| formula | case | theory | remark | result |
|---|---|---|---|---|
| atomic O adlayer on Al-terminated Ni₂Al₃(10-11) | A = 1.21 nm² | RPBE//rev-vdW-DF2 | not checked against measurements | average formation energy per adsorbed species at 0.8 per square nanometre, relative to O₂ in the gas phase -4.14 eV; average formation energy per adsorbed species at 2.5 per square nanometre, relative to O₂ in the gas phase -4.15 eV; average formation energy per adsorbed species at 4.1 per square nanometre, relative to O₂ in the gas phase -4.05 eV |
| an adlayer of CN on Al-terminated D023-ZrAl3(110) | 1.47 nm² cell | optB88-vdW//rev-vdW-DF2 | not checked against measurements; the surface itself rearranges | coverage-dependent average formation energy per adsorbate, θ = 4.1 nm⁻², relative to CH₄, NH₃ and H₂ in the gas phase 1.80 eV; coverage-dependent average formation energy per adsorbate, θ = 6.8 nm⁻², relative to CH₄, NH₃ and H₂ in the gas phase 1.91 eV; coverage-dependent average formation energy per adsorbate, θ = 8.2 nm⁻², relative to CH₄, NH₃ and H₂ in the gas phase 1.97 eV |
| Al/Cu-terminated η2-CuAl(001) slab (axes b < c < a) with adsorbed CN | A = 1.23 nm² | optB88-vdW//rev-vdW-DF2 | not checked against measurements; the surface itself rearranges; may be far too high, as forms that rebuild the surface were set aside | coverage-dependent average formation energy per adsorbate, θ = 9.7 nm⁻², relative to CH₄, NH₃ and H₂ in the gas phase 2.42 eV |
| an adlayer of CH3CH(CH2)CH3 on Al/Cu-terminated θ-CuAl2(101) | 1.41 nm² cell | optB88-vdW//rev-vdW-DF2 | not checked against measurements; the surface itself rearranges | average formation energy per adsorbate with respect to CH₄ and H₂ gases, 5.0 adsorbates/nm² 2.14 eV; average formation energy per adsorbate with respect to CH₄ and H₂ gases, 5.7 adsorbates/nm² 2.50 eV |
| atomic P adlayer on Al-terminated NiAl(100) | A = 1.0 nm² | optB88-vdW//rev-vdW-DF2 | not checked against measurements; at best metastable in rev-vdW-DF2 | average formation energy per adsorbate with respect to PH₃ and H₂ gases, 16.1 adsorbates/nm² -0.47 eV |